WMnRuGa intermetallic [F-43m] / r²SCAN / number of electrons in occupied 4s states per Ga atom 1.1 / occupied Ga 4s band center relative to the Fermi level -8.10 eV / number of electrons in occupied 4p states per Ga atom 2.4 / occupied Ga 4p band center relative to the Fermi level -4.23 eV
cobalt thorium bromide CoTh₂Br₂ [C2/m] / r2SCAN+rVV10 / number of electrons in occupied 3d states per Co atom 7.9 / occupied Co 3d band center relative to the Fermi level -2.07 eV / number of electrons in occupied 6d states per Th atom 2.7 / occupied Th 6d band center relative to the Fermi level -2.50 eV / number of electrons in occupied 5f states per Th atom 0.5 / occupied Th 5f band center relative to the Fermi level -1.98 eV
Ca2Cu4As3P [P-4m2] / r²SCAN / number of electrons in occupied 3p states per P atom 4.0 / occupied P 3p band center relative to the Fermi level -4.01 eV
Cu₅SnO₄(BO₃)₂ [P2₁/c] / r2SCAN+U / number of electrons in occupied 3d states per Cu atom 9.2 / mean energy of the filled copper 3d states measured from the valence band edge -3.46 eV / number of electrons in occupied 5s states per Sn atom 0.6 / mean energy of the filled tin 5s states measured from the valence band edge -7.08 eV / number of electrons in occupied 5p states per Sn atom 0.9 / mean energy of the filled tin 5p states measured from the valence band edge -4.95 eV
SrPt2Zn2 [I4/mmm] / r²SCAN / number of electrons in occupied 5d states per Pt atom 9.4 / occupied Pt 5d band center relative to the Fermi level -3.35 eV / number of electrons in occupied 3d states per Zn atom 10 / occupied Zn 3d band center relative to the Fermi level -7.56 eV
PbCo₃(P₂O₇)₂ [P2₁/c] / r2SCAN+U / number of electrons in occupied 3p states per P atom 1.1 / mean energy of the filled phosphorus 3p states measured from the valence band edge -6.11 eV / number of electrons in occupied 2p states per O atom 5.1 / mean energy of the filled oxygen 2p states measured from the valence band edge -3.76 eV
C₁₂H₁₂AgN₃O₃S [P-1] / r2SCAN+rVV10 / number of electrons in occupied 2p states per N atom 3.0 / mean energy of the filled nitrogen 2p states measured from the valence band edge -5.32 eV / number of electrons in occupied 1s states per H atom 0.7 / mean energy of the filled hydrogen 1s states measured from the valence band edge -6.13 eV / number of electrons in occupied 3p states per S atom 3.9 / mean energy of the filled sulfur 3p states measured from the valence band edge -3.14 eV
C₁₂H₈AgN₂O₄ [P2₁/c] / r2SCAN+rVV10 / number of electrons in occupied 4d states per Ag atom 9.5 / mean energy of the filled silver 4d states measured from the valence band edge -3.45 eV / number of electrons in occupied 2p states per C atom 2.6 / mean energy of the filled carbon 2p states measured from the valence band edge -5.56 eV / number of electrons in occupied 2p states per O atom 4.7 / mean energy of the filled oxygen 2p states measured from the valence band edge -3.50 eV
Yb₂Au₂Pb intermetallic [P4/mbm] / r²SCAN / number of electrons in occupied 6s states per Pb atom 1.5 / occupied Pb 6s band center relative to the Fermi level -8.61 eV / number of electrons in occupied 6p states per Pb atom 2.7 / occupied Pb 6p band center relative to the Fermi level -2.33 eV
Ni(BrO₄)₂·6H₂O [P-3] / r2SCAN+rVV10 / number of electrons in occupied 2p states per O atom 4.9 / mean energy of the filled oxygen 2p states measured from the valence band edge -3.83 eV
ZnGa₄Al intermetallic [C2/c] / r²SCAN / number of electrons in occupied 3d states per Zn atom 9.9 / occupied Zn 3d band center relative to the Fermi level -7.78 eV / number of electrons in occupied 4s states per Ga atom 1.2 / occupied Ga 4s band center relative to the Fermi level -5.82 eV / number of electrons in occupied 4p states per Ga atom 2.1 / occupied Ga 4p band center relative to the Fermi level -3.96 eV
Ti₃ICl₇ [Cm] / r2SCAN+U+rVV10 / number of electrons in occupied 3d states per Ti atom 2.5 / mean energy of the filled titanium 3d states measured from the valence band edge -2.61 eV / number of electrons in occupied 5p states per I atom 5.2 / mean energy of the filled iodine 5p states measured from the valence band edge -3.22 eV / number of electrons in occupied 3p states per Cl atom 5.5 / mean energy of the filled chlorine 3p states measured from the valence band edge -4.06 eV
C₂H₈MnN₁₀ [P2₁] / r2SCAN+rVV10 / number of electrons in occupied 3d states per Mn atom 5.2 / mean energy of the filled manganese 3d states measured from the valence band edge -1.98 eV / number of electrons in occupied 2p states per C atom 3.1 / mean energy of the filled carbon 2p states measured from the valence band edge -6.08 eV / number of electrons in occupied 2p states per N atom 3.3 / mean energy of the filled nitrogen 2p states measured from the valence band edge -5.64 eV
Ta₂GeC [P6₃/mmc] / r²SCAN / number of electrons in occupied 2p states per C atom 3.3 / occupied C 2p band center relative to the Fermi level -5.21 eV
Cr2Pd9Zn [P4/mmm] / r²SCAN / number of electrons in occupied 3d states per Cr atom 4.8 / occupied Cr 3d band center relative to the Fermi level -1.82 eV / number of electrons in occupied 4d states per Pd atom 9.4 / occupied Pd 4d band center relative to the Fermi level -2.74 eV / number of electrons in occupied 3d states per Zn atom 10 / occupied Zn 3d band center relative to the Fermi level -6.97 eV
Ba3ScSn2O9 [P-3m1] / r²SCAN / number of electrons in occupied 5p states per Ba atom 5.9 / occupied Ba 5p band center relative to the Fermi level -10.24 eV / number of electrons in occupied 3d states per Sc atom 1.3 / occupied Sc 3d band center relative to the Fermi level -2.14 eV / number of electrons in occupied 5s states per Sn atom 0.6 / occupied Sn 5s band center relative to the Fermi level -6.16 eV
Ac₂Ag₂In intermetallic [Cmmm] / r²SCAN / number of electrons in occupied 6d states per Ac atom 2.2 / occupied Ac 6d band center relative to the Fermi level -2.20 eV / number of electrons in occupied 5f states per Ac atom 0.3 / occupied Ac 5f band center relative to the Fermi level -2.19 eV / number of electrons in occupied 4d states per Ag atom 9.7 / occupied Ag 4d band center relative to the Fermi level -5.25 eV
Zn₂(BO₃)Br [R-3c] / r²SCAN / number of electrons in occupied 4p states per Br atom 5.7 / mean energy of the filled bromine 4p states measured from the valence band edge -0.74 eV
yttrium palladium selenide Y₄PdSe₃ [Cmmm] / r²SCAN / number of electrons in occupied 4d states per Y atom 2.1 / occupied Y 4d band center relative to the Fermi level -3.03 eV / number of electrons in occupied 4d states per Pd atom 9.2 / occupied Pd 4d band center relative to the Fermi level -3.58 eV / number of electrons in occupied 4p states per Se atom 4.6 / occupied Se 4p band center relative to the Fermi level -4.82 eV
PbS3O10 [Pbcn] / r²SCAN / number of electrons in occupied 2p states per O atom 4.8 / mean energy of the filled oxygen 2p states measured from the valence band edge -2.95 eV
Sc₂Au₆Zn intermetallic [P4₂/mnm] / r²SCAN / number of electrons in occupied 3d states per Sc atom 2.0 / occupied Sc 3d band center relative to the Fermi level -2.90 eV / number of electrons in occupied 5d states per Au atom 9.7 / occupied Au 5d band center relative to the Fermi level -4.96 eV / number of electrons in occupied 3d states per Zn atom 10 / occupied Zn 3d band center relative to the Fermi level -7.72 eV
strontium manganese bromide Sr₃MnBr₈ [C222] / r2SCAN+U+rVV10 / number of electrons in occupied 3d states per Mn atom 5.2 / mean energy of the filled manganese 3d states measured from the valence band edge -2.99 eV / number of electrons in occupied 4p states per Br atom 5.7 / mean energy of the filled bromine 4p states measured from the valence band edge -1.52 eV
ytterbium copper iron oxide YbCu₃Fe₄O₁₂ [Im-3] / r2SCAN+U / number of electrons in occupied 3d states per Fe atom 5.6 / occupied Fe 3d band center relative to the Fermi level -5.54 eV / number of electrons in occupied 2p states per O atom 5.0 / occupied O 2p band center relative to the Fermi level -3.08 eV
CuAgAuGa intermetallic [F-43m] / r²SCAN / number of electrons in occupied 3d states per Cu atom 9.8 / occupied Cu 3d band center relative to the Fermi level -2.69 eV / number of electrons in occupied 4d states per Ag atom 9.8 / occupied Ag 4d band center relative to the Fermi level -5.47 eV / number of electrons in occupied 5d states per Au atom 9.6 / occupied Au 5d band center relative to the Fermi level -5.29 eV
LaRuRh₂Ga₄ intermetallic [R-3m] / r²SCAN / number of electrons in occupied 4d states per Rh atom 8.4 / occupied Rh 4d band center relative to the Fermi level -2.46 eV / number of electrons in occupied 4s states per Ga atom 1.0 / occupied Ga 4s band center relative to the Fermi level -6.89 eV / number of electrons in occupied 4p states per Ga atom 2.0 / occupied Ga 4p band center relative to the Fermi level -3.38 eV
C₁₂H₁₂O₇ [P-1] / r2SCAN+rVV10 / number of electrons in occupied 2p states per C atom 2.5 / mean energy of the filled carbon 2p states measured from the valence band edge -5.38 eV / number of electrons in occupied 1s states per H atom 0.6 / mean energy of the filled hydrogen 1s states measured from the valence band edge -5.76 eV / number of electrons in occupied 2p states per O atom 4.5 / mean energy of the filled oxygen 2p states measured from the valence band edge -4.57 eV
C₄H₂N₅O₆Rb [Pc] / r2SCAN+rVV10 / number of electrons in occupied 4p states per Rb atom 6.0 / mean energy of the filled rubidium 4p states measured from the valence band edge -8.09 eV / number of electrons in occupied 2p states per C atom 2.1 / mean energy of the filled carbon 2p states measured from the valence band edge -4.85 eV / number of electrons in occupied 2p states per O atom 4.5 / mean energy of the filled oxygen 2p states measured from the valence band edge -3.17 eV
NaLi₂Sb₃S₆ [C2/m] / r²SCAN / number of electrons in occupied 5s states per Sb atom 1.9 / mean energy of the filled antimony 5s states measured from the valence band edge -8.12 eV / number of electrons in occupied 5p states per Sb atom 2.3 / number of electrons in occupied 3p states per S atom 4.8 / mean energy of the filled sulfur 3p states measured from the valence band edge -2.81 eV
lithium neptunium titanium sulfide Li₃Np₂TiS₆ [C2/m] / r²SCAN / number of electrons in occupied 6d states per Np atom 2.0 / number of electrons in occupied 5f states per Np atom 4.2 / mean energy of the filled neptunium 5f states measured from the valence band edge -0.68 eV / number of electrons in occupied 3d states per Ti atom 2.6 / mean energy of the filled titanium 3d states measured from the valence band edge -2.40 eV / number of electrons in occupied 3p states per S atom 4.8
strontium rhodium iridium arsenide Sr₂RhIr₃As₄ [P-4m2] / r²SCAN / number of electrons in occupied 4d states per Rh atom 8.3 / occupied Rh 4d band center relative to the Fermi level -2.76 eV / number of electrons in occupied 5d states per Ir atom 8.1 / occupied Ir 5d band center relative to the Fermi level -3.07 eV / number of electrons in occupied 4s states per As atom 1.6 / occupied As 4s band center relative to the Fermi level -12.09 eV
minyulite (KAl₂(PO₄)₂F·4H₂O) / r2SCAN+rVV10 / number of electrons in occupied 3p states per P atom 1.1 / mean energy of the filled phosphorus 3p states measured from the valence band edge -4.78 eV / number of electrons in occupied 2p states per O atom 5.1 / mean energy of the filled oxygen 2p states measured from the valence band edge -3.10 eV / number of electrons in occupied 2p states per F atom 5.7 / mean energy of the filled fluorine 2p states measured from the valence band edge -4.21 eV
Ba2Pt4ZnGe3 [P-4m2] / r²SCAN / number of electrons in occupied 5p states per Ba atom 6.0 / occupied Ba 5p band center relative to the Fermi level -13.19 eV / number of electrons in occupied 5d states per Pt atom 9.1 / occupied Pt 5d band center relative to the Fermi level -3.38 eV / number of electrons in occupied 3d states per Zn atom 10 / occupied Zn 3d band center relative to the Fermi level -7.37 eV